- rock salt gadolinium monobismuthide: r2SCAN meta-GGA ΔE_f -1.09 eV/atom
- Ag2C6H3O4SBr·H2O (space group P21/c): r2SCAN+rVV10 ΔE_f -0.43 eV/atom
- Hg7Cd8PtSe8S8 (space group P1), non-spin-polarized: r2SCAN+rVV10 ΔE_f -0.44 eV/atom
- Li2CuW2O8 (space group P-1): r2SCAN+U ΔE_f -2.09 eV/atom
- cadmium orthogermanate (space group Pnma): r2SCAN meta-GGA ΔE_f -1.50 eV/atom
- La23AgAl72 (space group P-6m2): r2SCAN meta-GGA ΔE_f -0.44 eV/atom
- Ba8Sr7Bi8CdIn8O48 (space group P1): HSE06 hybrid DFT ΔE_f -1.86 eV/atom
- Tb3Pt2Si3 (space group Cmcm): r2SCAN meta-GGA ΔE_f -1.20 eV/atom
- wurtzite indium monoarsenide (space group P63mc): r2SCANh ΔE_f -0.41 eV/atom [expt.: InAs (F-43m): formation enthalpy = -13.5 kcal/mol, or -0.293 eV/atom (298 K)]
- ZrMoAl6 (space group P4/mmm): r2SCAN meta-GGA ΔE_f -0.41 eV/atom
- YbRe3O12 (space group P63/m): r2SCAN meta-GGA ΔE_f -2.06 eV/atom
- Ag8Cd3Sn4VSe12S4 (space group Cm): r2SCAN+rVV10 ΔE_f -0.39 eV/atom
- Gd3GaN (space group Pm-3m): r2SCAN meta-GGA ΔE_f -1.01 eV/atom
- Hf4Se (space group I-42d): r2SCAN meta-GGA ΔE_f -0.47 eV/atom
- pyrochlore-type indium pyrosilicate: r2SCAN meta-GGA ΔE_f -2.40 eV/atom
- BiPd2Te3 (space group P-3m1): r2SCAN meta-GGA ΔE_f -0.32 eV/atom
- Li3BaIn9 (space group C2/m): r2SCAN meta-GGA ΔE_f -0.33 eV/atom
- Ti2TaO6 (space group P42/mnm): r2SCAN meta-GGA ΔE_f -3.22 eV/atom
- LiPa3O8 (space group Pm-3m): r2SCAN meta-GGA ΔE_f -3.71 eV/atom
- RbNaPbO3 (space group C2/c): r2SCAN meta-GGA ΔE_f -1.39 eV/atom
- MgCoNi (space group Cmcm): r2SCAN meta-GGA ΔE_f -0.06 eV/atom
- K2SnTe2 (space group Cmc21): r2SCAN+rVV10 ΔE_f -0.88 eV/atom
- Ca2AlF7 (space group Pnma): r2SCAN meta-GGA ΔE_f -4.09 eV/atom
- Sr2Au3Sn (space group Pmm2): r2SCAN+rVV10 ΔE_f -0.75 eV/atom